DFT results

| Compound | Case | Method | Remark | net Nb atom uptake per ALD cycle at 200 °C [atoms/nm²] | net Si atom uptake per ALD cycle at 200 °C [atoms/nm²] |
|---|---|---|---|---|---|
| thermal ALD of NbSi2 on Si-terminated NbSi2(10-12) from NbH3Cp2, then SiHCl3, then H2 | doses: 10 Pa for 2 s then 100 Pa for 10 s then 100 Pa for 10 s, with 5 s purges | a mean-field microkinetic model on optB88-vdW//rev-vdW-DF2 (worse than guessing on published processes) | this model missed its lab check; the model has no sink for the precursor's carbon, so any that stays limits growth; saturation is unsure, as dense layers rebuild the surface; no growth of NbSi2, with solid NbC favoured; that may be false, as this functional puts deposition too far uphill; not yet steady | -0.0093 | -0.021 |